First-principles data

formula  space group  system  functional  remark  result
Ti3Cu2Al  #123  -  vdW-DF-cx  -  density of states within about 0.2 eV of the Fermi energy 1.037 states/eV per atom
Ca2Ir3Sn  #166  -  r2SCAN  -  density of states within about 0.2 eV of the Fermi energy 0.753 states/eV per atom
Zr2Ta3NbN2  P4mm  +0.8% biaxial strain in the (001) plane  PBEsol+SOC  -  density of states within about 0.2 eV of the Fermi energy 0.635 states/eV per atom
ZrPt6Cu  P4/mmm  at 16 GPa  r2SCAN+rVV10  -  density of states within about 0.2 eV of the Fermi energy 0.763 states/eV per atom
NiAgAl4  P3m1  -  SCAN  doubtful  density of states within about 0.2 eV of the Fermi energy 0.292 states/eV per atom
VHfNbS6  #146  -  LDA  -  density of states within about 0.2 eV of the Fermi energy 0.580 states/eV per atom; spin polarization near the Fermi level 40.72 %; max. atomic spin moment ms 1.000 Bohr magnetons
Ru4CoAu4  I4/mmm  -3.6% biaxial strain in the (100) plane  PBEsol+SOC  -  density of states within about 0.2 eV of the Fermi energy 1.149 states/eV per atom; max. atomic spin moment ms 1.789 Bohr magnetons; magnitude of the largest atomic orbital magnetic moment 0.100 Bohr magnetons
ordered Sr0.25Ca0.75Cu  #156  -1% uniaxial strain along [1-100]  PBEsol  -  density of states within about 0.2 eV of the Fermi energy 0.547 states/eV per atom; strain energy per atom 0.494 meV atom⁻¹; tension-positive uniaxial stress -0.576 GPa
Ir3Si  #140  +4.5% biaxial strain in the (001) plane  HSE06  -  density of states within about 0.2 eV of the Fermi energy 0.504 states/eV per atom
C54 TiGe2  Fddd  +0.5% biaxial strain in the (010) plane  LDA  -  density of states within about 0.2 eV of the Fermi energy 0.373 states/eV per atom
KPrS2  #166  +0.8% biaxial strain in the (0001) plane  vdW-DF2  doubtful: the cells may be in different spin or electronic states, so their differences needn't come from the stated change  density of states within about 0.2 eV of the Fermi energy 1.649 states/eV per atom; average vF 0.472 10⁵ m/s
Ti2CrIr2CuGa2  #115  +1.5% uniaxial strain along [100], other dimensions held  r2SCAN  -  density of states within about 0.2 eV of the Fermi energy 0.420 states/eV per atom; spin polarization near the Fermi level -24.63 %; max. atomic spin moment ms 2.088 Bohr magnetons
ZrSnSe2Te2  P-3m1  -  HSE06  -  density of states within about 0.2 eV of the Fermi energy 0.119 states/eV per atom
La3Au2  #139  -  OFR2  -  density of states within about 0.2 eV of the Fermi energy 0.932 states/eV per atom
Ca2HfNb3Ir4  C222  at 2 GPa  LAK  -  density of states within about 0.2 eV of the Fermi energy 0.343 states/eV per atom
Ti3WRu3Co  #99  -  r2SCAN  -  density of states within about 0.2 eV of the Fermi energy 0.375 states/eV per atom; spin polarization near the Fermi level 15.52 %; max. atomic spin moment ms 1.753 Bohr magnetons; orbital magnetic moment of the most magnetic element 0.082 Bohr magnetons
Zn2GaMg  #51  -1% uniaxial strain along [001]  r2SCAN+SOC  -  density of states within about 0.2 eV of the Fermi energy 0.291 states/eV per atom
AgCu2Sn4  R-3m  -  MS2  -  density of states within about 0.2 eV of the Fermi energy 0.405 states/eV per atom
TiNiGe  P-62m  -0.8% biaxial strain in the (10-10) plane  PBEsol  -  density of states within about 0.2 eV of the Fermi energy 0.648 states/eV per atom; strain energy per atom 1.531 meV atom⁻¹; mean in-plane stress σ∥ (positive = tensile) -2.307 GPa
PtAuO2  P2/m  -  r2SCAN  -  density of states within about 0.2 eV of the Fermi energy 0.339 states/eV per atom
Zr2Co3NiSi4  #21  -  PBEsol  -  density of states within about 0.2 eV of the Fermi energy 0.611 states/eV per atom; spin polarization near the Fermi level -1.14 %; VRH shear modulus G 107.3 GPa; VRH Young's modulus 272.4 GPa; max. atomic spin moment ms 0.068 Bohr magnetons; VRH Poisson's ratio 0.269
ordered Mg1.5Hg0.5Au  #123  on the lattice of Mg3IrAu2  HSE06  -  density of states within about 0.2 eV of the Fermi energy 0.217 states/eV per atom
Nb3Cr2Mo3  #71  -  r2SCAN  -  density of states within about 0.2 eV of the Fermi energy 0.541 states/eV per atom
Nb5MoSn2  #115  -  WC  -  density of states within about 0.2 eV of the Fermi energy 1.173 states/eV per atom